PBEsol predicts that ordered In₀.₅Ga₀.₅P₀.₅Sb₀.₅ (Pmm2) has a Voigt–Reuss–Hill shear modulus of 30.10 GPa, a VRH-averaged elastic modulus E of 76.90 GPa, a Voigt-Reuss-Hill Poisson ratio ν_VRH of 0.277, a theoretical Vickers hardness (H_v, empirical model) of 4.546 GPa, a longitudinal sound velocity v_l (polycrystalline) of 4.327 km s⁻¹ and a S-wave velocity of the polycrystalline material of 2.402 km s⁻¹. PET-MAD-S 1.6+D3(BJ) (machine-learned potential) predicts that ordered NaCl₀.₈Br₀.₂ (R3̄m) (+2.4% biaxial strain parallel to (0001)) has a cell volume per atom of 22.7 Å³ per atom.